compound  space group  system  method  result
Cs$_3$Al$_3$OSe$_4$S  P-1  temperature: 300  r²SCAN  lattice thermal conductivity along the most conductive direction at 300 K (BTE, r2SCAN) 0.71 W/m·K; r2SCAN-BTE orientationally averaged lattice thermal conductivity at 300 K in the isotopically pure limit 0.38 W/m·K; four-phonon scattering rate of heat-carrying phonons normalized to their total rate at 300 K (Boltzmann equation, r2SCAN functional) 17.0 %; cutoff MFP giving half of the total lattice thermal conductivity at 300 K by the BTE with the r2SCAN meta-GGA 2.5 nm; κ$_{ph}$,a (300 K, r2SCAN BTE) 0.22 W/m·K; b-axis lattice thermal conductivity at 300 K from the Boltzmann transport equation with r2SCAN 0.31 W/m·K
Cs$_2$WSe$_2$S$_2$  Pnma  temperature: 300  r²SCAN  lattice thermal conductivity along the most conductive direction at 300 K (BTE, r2SCAN) 0.28 W/m·K; r2SCAN-BTE orientationally averaged lattice thermal conductivity at 300 K in the isotopically pure limit 0.24 W/m·K; four-phonon scattering rate of heat-carrying phonons normalized to their total rate at 300 K (Boltzmann equation, r2SCAN functional) 22.8 %; cutoff MFP giving half of the total lattice thermal conductivity at 300 K by the BTE with the r2SCAN meta-GGA 6.3 nm; κ$_{ph}$,a (300 K, r2SCAN BTE) 0.22 W/m·K; b-axis lattice thermal conductivity at 300 K from the Boltzmann transport equation with r2SCAN 0.28 W/m·K
calcium polonide (CaPo)  P6$_3$/mmc  temperature: 300  r2SCAN+rVV10  lattice thermal conductivity along the most conductive direction at 300 K (BTE, r2SCAN) 4.19 W/m·K; r2SCAN-BTE orientationally averaged lattice thermal conductivity at 300 K in the isotopically pure limit 4.10 W/m·K; four-phonon scattering rate of heat-carrying phonons normalized to their total rate at 300 K (Boltzmann equation, r2SCAN functional) 13.3 %; cutoff MFP giving half of the total lattice thermal conductivity at 300 K by the BTE with the r2SCAN meta-GGA 44.8 nm; κ$_{ph}$,a (300 K, r2SCAN BTE) 4.04 W/m·K; b-axis lattice thermal conductivity at 300 K from the Boltzmann transport equation with r2SCAN 4.04 W/m·K
K2NaTlZn6O8  P21  -  r²SCAN  lattice thermal conductivity along the most conductive direction at 300 K (BTE, r2SCAN) 1.38 W/m·K
MgAl$_2$SiAs$_4$  I-42m  temperature: 300  r²SCAN  lattice thermal conductivity along the most conductive direction at 300 K (BTE, r2SCAN) 37.38 W/m·K; r2SCAN-BTE orientationally averaged lattice thermal conductivity at 300 K in the isotopically pure limit 37.12 W/m·K; four-phonon scattering rate of heat-carrying phonons normalized to their total rate at 300 K (Boltzmann equation, r2SCAN functional) 11.1 %; cutoff MFP giving half of the total lattice thermal conductivity at 300 K by the BTE with the r2SCAN meta-GGA 353.7 nm; κ$_{ph}$,a (300 K, r2SCAN BTE) 36.58 W/m·K; b-axis lattice thermal conductivity at 300 K from the Boltzmann transport equation with r2SCAN 36.58 W/m·K
Be$_6$GeO$_8$  P-42m  temperature: 300  r²SCAN  lattice thermal conductivity along the most conductive direction at 300 K (BTE, r2SCAN) 77.24 W/m·K; r2SCAN-BTE orientationally averaged lattice thermal conductivity at 300 K in the isotopically pure limit 74.55 W/m·K; four-phonon scattering rate of heat-carrying phonons normalized to their total rate at 300 K (Boltzmann equation, r2SCAN functional) 1.8 %; cutoff MFP giving half of the total lattice thermal conductivity at 300 K by the BTE with the r2SCAN meta-GGA 128.9 nm; κ$_{ph}$,a (300 K, r2SCAN BTE) 77.24 W/m·K; b-axis lattice thermal conductivity at 300 K from the Boltzmann transport equation with r2SCAN 77.24 W/m·K
ordered BeSe$_{0.8}$S$_{0.2}$  R3m  temperature: 300  r2SCAN+rVV10  lattice thermal conductivity along the most conductive direction at 300 K (BTE, r2SCAN) 74.62 W/m·K; r2SCAN-BTE orientationally averaged lattice thermal conductivity at 300 K in the isotopically pure limit 101.94 W/m·K; four-phonon scattering rate of heat-carrying phonons normalized to their total rate at 300 K (Boltzmann equation, r2SCAN functional) 6.3 %; cutoff MFP giving half of the total lattice thermal conductivity at 300 K by the BTE with the r2SCAN meta-GGA 125.4 nm; κ$_{ph}$,a (300 K, r2SCAN BTE) 74.62 W/m·K; b-axis lattice thermal conductivity at 300 K from the Boltzmann transport equation with r2SCAN 74.62 W/m·K
Tl2GaTi(AsO4)3  P213  temperature: 300  r²SCAN  lattice thermal conductivity along the most conductive direction at 300 K (BTE, r2SCAN) 0.99 W/m·K; r2SCAN-BTE orientationally averaged lattice thermal conductivity at 300 K in the isotopically pure limit 0.99 W/m·K; four-phonon scattering rate of heat-carrying phonons normalized to their total rate at 300 K (Boltzmann equation, r2SCAN functional) 15.2 %; cutoff MFP giving half of the total lattice thermal conductivity at 300 K by the BTE with the r2SCAN meta-GGA 0.9 nm; κ$_{ph}$,a (300 K, r2SCAN BTE) 0.99 W/m·K; b-axis lattice thermal conductivity at 300 K from the Boltzmann transport equation with r2SCAN 0.99 W/m·K
LiMoO$_2$  P-1  -  r²SCAN  lattice thermal conductivity along the most conductive direction at 300 K (BTE, r2SCAN) 7.05 W/m·K
ScGaO$_3$  R3m  temperature: 300  r²SCAN  lattice thermal conductivity along the most conductive direction at 300 K (BTE, r2SCAN) 15.10 W/m·K; r2SCAN-BTE orientationally averaged lattice thermal conductivity at 300 K in the isotopically pure limit 13.95 W/m·K; four-phonon scattering rate of heat-carrying phonons normalized to their total rate at 300 K (Boltzmann equation, r2SCAN functional) 7.0 %; cutoff MFP giving half of the total lattice thermal conductivity at 300 K by the BTE with the r2SCAN meta-GGA 50.1 nm; κ$_{ph}$,a (300 K, r2SCAN BTE) 15.10 W/m·K; b-axis lattice thermal conductivity at 300 K from the Boltzmann transport equation with r2SCAN 15.10 W/m·K
Sn$_3$As$_4$  P-43m  temperature: 300  r2SCAN+rVV10  lattice thermal conductivity along the most conductive direction at 300 K (BTE, r2SCAN) 9.52 W/m·K; r2SCAN-BTE orientationally averaged lattice thermal conductivity at 300 K in the isotopically pure limit 9.89 W/m·K; four-phonon scattering rate of heat-carrying phonons normalized to their total rate at 300 K (Boltzmann equation, r2SCAN functional) 9.2 %; cutoff MFP giving half of the total lattice thermal conductivity at 300 K by the BTE with the r2SCAN meta-GGA 63.3 nm; κ$_{ph}$,a (300 K, r2SCAN BTE) 9.52 W/m·K; b-axis lattice thermal conductivity at 300 K from the Boltzmann transport equation with r2SCAN 9.52 W/m·K
Be$_3$B$_8$O$_6$N$_6$  Pmm2  temperature: 300  r²SCAN  lattice thermal conductivity along the most conductive direction at 300 K (BTE, r2SCAN) 53.65 W/m·K; r2SCAN-BTE orientationally averaged lattice thermal conductivity at 300 K in the isotopically pure limit 27.69 W/m·K; four-phonon scattering rate of heat-carrying phonons normalized to their total rate at 300 K (Boltzmann equation, r2SCAN functional) 11.0 %; cutoff MFP giving half of the total lattice thermal conductivity at 300 K by the BTE with the r2SCAN meta-GGA 29.4 nm; κ$_{ph}$,a (300 K, r2SCAN BTE) 53.65 W/m·K; b-axis lattice thermal conductivity at 300 K from the Boltzmann transport equation with r2SCAN 16.96 W/m·K
ordered SiTe$_{0.5}$S$_{1.5}$  P222$_1$  -  r2SCAN+rVV10  lattice thermal conductivity along the most conductive direction at 300 K (BTE, r2SCAN) 4.48 W/m·K
Ba$_6$LaY(BO$_3$)$_6$  R-3  temperature: 300  r²SCAN  lattice thermal conductivity along the most conductive direction at 300 K (BTE, r2SCAN) 1.42 W/m·K; r2SCAN-BTE orientationally averaged lattice thermal conductivity at 300 K in the isotopically pure limit 1.32 W/m·K; four-phonon scattering rate of heat-carrying phonons normalized to their total rate at 300 K (Boltzmann equation, r2SCAN functional) 12.2 %; cutoff MFP giving half of the total lattice thermal conductivity at 300 K by the BTE with the r2SCAN meta-GGA 17.3 nm; κ$_{ph}$,a (300 K, r2SCAN BTE) 1.27 W/m·K; b-axis lattice thermal conductivity at 300 K from the Boltzmann transport equation with r2SCAN 1.27 W/m·K
CoAl(BO$_3$)$_2$  R-3  temperature: 300, grain: 20  r²SCAN  lattice thermal conductivity along the most conductive direction at 300 K (BTE, r2SCAN) 51.08 W/m·K; r2SCAN-BTE orientationally averaged lattice thermal conductivity at 300 K in the isotopically pure limit 48.23 W/m·K; four-phonon scattering rate of heat-carrying phonons normalized to their total rate at 300 K (Boltzmann equation, r2SCAN functional) 2.0 %; cutoff MFP giving half of the total lattice thermal conductivity at 300 K by the BTE with the r2SCAN meta-GGA 64.7 nm; κ$_{ph}$,a (300 K, r2SCAN BTE) 51.08 W/m·K; b-axis lattice thermal conductivity at 300 K from the Boltzmann transport equation with r2SCAN 51.08 W/m·K
ZnGa$_4$P$_4$S  Imm2  -  r2SCAN+rVV10  lattice thermal conductivity along the most conductive direction at 300 K (BTE, r2SCAN) 39.87 W/m·K